DFT results

r2SCAN gives Cd6Hg2Se5Te3 (space group P3m1) a density of 6.127 g/cm³, a mean distance to the nearest neighbour of 2.707 Å, a lattice constant a of 4.461 Å, a lattice constant c of 29.15 Å and a mean distance from the Hg site to its 4 nearest neighbours of 2.735 Å.
r2SCAN+D3(BJ) gives SnF2O3S2 (space group P3121) a formation energy of -1.26 eV per atom.
r2SCAN gives magnesium indium telluride (MgIn2Te4) (space group I422) (at 4 GPa) a reflectance at 589 nm of 41.15 %, a refractive index at 589 nm of 4.236, an extinction coefficient at 589 nm of 1.174, a refractive index at 193 nm of 1.288 and an extinction coefficient at 193 nm of 2.300.
r2SCAN+rVV10 gives α-TiAu a density of states within about 0.2 eV of the Fermi level of 0.493 states/eV per atom and a mean Fermi velocity of 4.225 10⁵ m/s.
rVV10 gives Ga2Sb2Se3Te3 (space group P2/m) (remark: without LO-TO splitting) a highest zone-center phonon frequency of 185 cm⁻¹.
r2SCAN gives Ge7S6Se (space group R-3) a volume of 20.7 Å³ per atom.
r2SCAN+rVV10 gives Sn2GeS6 (space group R-3) (at 2 GPa) a change in volume of -5.422 %.
HSE06 gives Ga3Al5PAs7 (space group R3m) (at 4.5 GPa) a theoretical band gap of 1.86 eV.